isolated W adatom at the A-type step (square microfacet) of Rh(111) | transition-state theory on PBEsol (remark: the same calculation in r2SCAN+rVV10 missed its lab check on barriers; the adatom is metastable, as it's lower once it enters or rearranges the surface) | rate per path of hopping along the step's foot (25 °C) 0.0011 s⁻¹ | rate per path of hopping along the step's foot (100 °C) 1.3 s⁻¹ | rate per path of hopping along the step's foot (250 °C) 4700 s⁻¹ | rate per path of hopping along the step's foot (400 °C) 430000 s⁻¹